formula	symmetry	functional	result
Mg3In2O6	R3m	PBEsol	elastic constant C33 184.1 GPa; elastic constant C44 50.03 GPa; Poisson's ratio (Hill average) 0.337; longitudinal speed of sound in a polycrystal 6.383 km/s; transverse speed of sound in a polycrystal 3.163 km/s; elastic Debye temperature 452.1 K
CuAl5	I4/mcm	PBEsol	elastic constant C33 162.0 GPa; elastic constant C44 42.55 GPa; Poisson's ratio (Hill average) 0.306; longitudinal speed of sound in a polycrystal 6.417 km/s; transverse speed of sound in a polycrystal 3.389 km/s; elastic Debye temperature 446.5 K
defect chalcopyrite magnesium gallium selenide	-	r²SCAN	elastic constant C33 55.91 GPa; elastic constant C44 32.17 GPa; highest zone-centre vibration of the computed cell 283.9 cm⁻¹; Poisson's ratio (Hill average) 0.265; longitudinal speed of sound in a polycrystal 3.860 km/s; transverse speed of sound in a polycrystal 2.182 km/s
ordered ReS0.5Se1.5	P-3m1	rVV10	elastic constant C33 49.98 GPa; elastic constant C44 5.09 GPa; Poisson's ratio (Hill average) 0.303
NaScPb2O6	R3	PBEsol	elastic constant C33 154.7 GPa; elastic constant C44 50.49 GPa; Poisson's ratio (Hill average) 0.304; longitudinal speed of sound in a polycrystal 4.948 km/s; transverse speed of sound in a polycrystal 2.627 km/s; elastic Debye temperature 368.8 K
V3Rh2Pt	P4/mmm	PBEsol	elastic constant C33 426.1 GPa; elastic constant C44 147.3 GPa; Drude plasma energy (mean over directions) 6.260 eV; Drude plasma energy (in the basal plane) 6.480 eV; resistivity times mean free path, ρλ (mean over directions) 5.815 10⁻¹⁶ Ω m²; resistivity times mean free path, ρλ (in the basal plane) 5.229 10⁻¹⁶ Ω m²
Mg2AgGaS4	I-42m	PBEsol	elastic constant C33 74.93 GPa; elastic constant C44 26.64 GPa; Poisson's ratio (Hill average) 0.361; longitudinal speed of sound in a polycrystal 5.154 km/s; transverse speed of sound in a polycrystal 2.403 km/s; elastic Debye temperature 288.7 K
Nb4AuGaC2	P-6m2	PBEsol	elastic constant C33 317.1 GPa; elastic constant C44 111.9 GPa; Poisson's ratio (Hill average) 0.281; longitudinal speed of sound in a polycrystal 6.003 km/s; transverse speed of sound in a polycrystal 3.313 km/s; elastic Debye temperature 451.6 K
BaSeSO6	R3	HSE06+D3(BJ)	elastic constant C33 12.05 GPa; elastic constant C44 1.92 GPa; highest zone-centre vibration of the computed cell 1289 cm⁻¹; energy of mixing from BaS2O6 and BaSe2O6 in the R3 structure 0.201 meV/atom; Poisson's ratio (Hill average) 0.323; longitudinal speed of sound in a polycrystal 2.145 km/s
Ti2MoAl5	I4/mmm	PBEsol	elastic constant C33 173.7 GPa; elastic constant C44 113.0 GPa; Poisson's ratio (Hill average) 0.304
Rb2SeCl4Br2	I4/mmm	PBEsol	elastic constant C33 19.88 GPa; elastic constant C44 9.05 GPa; Poisson's ratio (Hill average) 0.267; longitudinal speed of sound in a polycrystal 2.572 km/s; transverse speed of sound in a polycrystal 1.451 km/s; elastic Debye temperature 156.1 K
Cr4In	I4/m	HSE06	elastic constant C33 429.8 GPa; elastic constant C44 132.2 GPa; Poisson's ratio (Hill average) 0.254; longitudinal speed of sound in a polycrystal 6.704 km/s; transverse speed of sound in a polycrystal 3.849 km/s; elastic Debye temperature 542.7 K
Ba2Ca2InGa3Al4	I4mm	PBEsol	elastic constant C33 44.60 GPa; elastic constant C44 24.04 GPa; Poisson's ratio (Hill average) 0.232; longitudinal speed of sound in a polycrystal 3.985 km/s; transverse speed of sound in a polycrystal 2.355 km/s; elastic Debye temperature 264.3 K
YZrCu	P4/nmm	PBEsol	elastic constant C33 142.5 GPa; elastic constant C44 28.73 GPa; Poisson's ratio (Hill average) 0.345; longitudinal speed of sound in a polycrystal 4.307 km/s; transverse speed of sound in a polycrystal 2.096 km/s; elastic Debye temperature 251.2 K
indium arsenate (InAsO4)	I-4	PBEsol	elastic constant C33 14.62 GPa; elastic constant C44 6.78 GPa; Poisson's ratio (Hill average) 0.318; longitudinal speed of sound in a polycrystal 2.507 km/s; transverse speed of sound in a polycrystal 1.296 km/s; elastic Debye temperature 162.1 K
ScZrO	P4/nmm	PBEsol	elastic constant C33 190.9 GPa; elastic constant C44 74.79 GPa; Drude plasma energy (mean over directions) 4.105 eV; Drude plasma energy (in the basal plane) 3.730 eV; Drude plasma energy (along c) 4.767 eV; resistivity times mean free path, ρλ (mean over directions) 11.58 10⁻¹⁶ Ω m²
LaAu2B2C	I4/mmm	PBEsol	elastic constant C33 283.8 GPa; elastic constant C44 59.96 GPa; Poisson's ratio (Hill average) 0.324; longitudinal speed of sound in a polycrystal 4.769 km/s; transverse speed of sound in a polycrystal 2.436 km/s; elastic Debye temperature 335.5 K
ordered NaSn0.5Ge0.5Cl3	R3	PBEsol	elastic constant C33 12.12 GPa; elastic constant C44 5.39 GPa; Poisson's ratio (Hill average) 0.301; longitudinal speed of sound in a polycrystal 2.393 km/s; transverse speed of sound in a polycrystal 1.277 km/s; elastic Debye temperature 140.5 K
CaZn3O4	R-3m	PBEsol	elastic constant C33 263.0 GPa; elastic constant C44 56.37 GPa; Poisson's ratio (Hill average) 0.341; longitudinal speed of sound in a polycrystal 6.401 km/s; transverse speed of sound in a polycrystal 3.145 km/s; elastic Debye temperature 478.7 K
ordered CaZnSi0.5Ge0.5	P-6m2	PBEsol	elastic constant C33 58.72 GPa; elastic constant C44 42.33 GPa; Poisson's ratio (Hill average) 0.193; longitudinal speed of sound in a polycrystal 5.263 km/s; transverse speed of sound in a polycrystal 3.246 km/s; elastic Debye temperature 388.6 K
Zr5Co	P4/mmm	PBEsol	elastic constant C33 133.9 GPa; elastic constant C44 47.42 GPa; Poisson's ratio (Hill average) 0.343; longitudinal speed of sound in a polycrystal 4.784 km/s; transverse speed of sound in a polycrystal 2.341 km/s; elastic Debye temperature 289.0 K
W2Pt3	I4/mmm	r²SCAN	elastic constant C33 453.9 GPa; elastic constant C44 119.9 GPa; Poisson's ratio (Hill average) 0.312; longitudinal speed of sound in a polycrystal 4.731 km/s; transverse speed of sound in a polycrystal 2.473 km/s; elastic Debye temperature 331.7 K
Ti3Nb3Al2C4	P-3m1	PBEsol	elastic constant C33 329.4 GPa; elastic constant C44 145.1 GPa; Poisson's ratio (Hill average) 0.199; longitudinal speed of sound in a polycrystal 8.171 km/s; transverse speed of sound in a polycrystal 5.010 km/s; elastic Debye temperature 703.1 K
TiNbAu	P-3m1	PBEsol	elastic constant C33 279.7 GPa; elastic constant C44 61.67 GPa; Drude plasma energy (mean over directions) 2.676 eV; Drude plasma energy (in the basal plane) 2.605 eV; Drude plasma energy (along c) 2.812 eV; resistivity times mean free path, ρλ (mean over directions) 17.27 10⁻¹⁶ Ω m²
ordered PbGe0.5Sn0.5	R-3m	HSE06	elastic constant C33 72.54 GPa; elastic constant C44 17.01 GPa; Poisson's ratio (Hill average) 0.280; longitudinal speed of sound in a polycrystal 2.964 km/s; transverse speed of sound in a polycrystal 1.638 km/s; elastic Debye temperature 165.9 K
TiMoS4	R3m	rVV10	elastic constant C33 50.83 GPa; elastic constant C44 10.89 GPa; Poisson's ratio (Hill average) 0.272
CdIn2GeO6	R3	PBEsol	elastic constant C33 211.0 GPa; elastic constant C44 48.00 GPa; Poisson's ratio (Hill average) 0.341; longitudinal speed of sound in a polycrystal 5.821 km/s; transverse speed of sound in a polycrystal 2.860 km/s; elastic Debye temperature 417.7 K
CuHg2BS4	I-4	PBEsol	elastic constant C33 99.72 GPa; elastic constant C44 39.48 GPa; Poisson's ratio (Hill average) 0.343; longitudinal speed of sound in a polycrystal 4.304 km/s; transverse speed of sound in a polycrystal 2.106 km/s; elastic Debye temperature 265.1 K
BaY2S3	P-3m1	PBEsol	elastic constant C33 127.2 GPa; elastic constant C44 67.40 GPa; Drude plasma energy (mean over directions) 4.559 eV; Drude plasma energy (in the basal plane) 4.856 eV; Drude plasma energy (along c) 3.899 eV; resistivity times mean free path, ρλ (mean over directions) 17.73 10⁻¹⁶ Ω m²
TiNb3C2N2	P4/mmm	PBEsol	elastic constant C33 718.6 GPa; elastic constant C44 158.1 GPa; Poisson's ratio (Hill average) 0.240; longitudinal speed of sound in a polycrystal 8.838 km/s; transverse speed of sound in a polycrystal 5.168 km/s; elastic Debye temperature 779.4 K
NbCo3Al2	P4/mmm	PBEsol	elastic constant C33 325.3 GPa; elastic constant C44 136.4 GPa; Poisson's ratio (Hill average) 0.267; longitudinal speed of sound in a polycrystal 6.928 km/s; transverse speed of sound in a polycrystal 3.904 km/s; elastic Debye temperature 564.1 K
Co2AlSi2	P-3m1	PBEsol	elastic constant C33 433.4 GPa; elastic constant C44 86.06 GPa; Poisson's ratio (Hill average) 0.266; longitudinal speed of sound in a polycrystal 7.783 km/s; transverse speed of sound in a polycrystal 4.394 km/s; elastic Debye temperature 634.8 K